When MgZnO2 (I41/amd) is calculated with r2SCAN+rVV10, the average volume per atom is 9.4 Å³/atom.